crystal, case, functional, conduction band minimum below the vacuum level [eV]
(110) diamond cubic elemental silicon surface, H-terminated 5.8 Å slab, rev-vdW-DF2, 3.52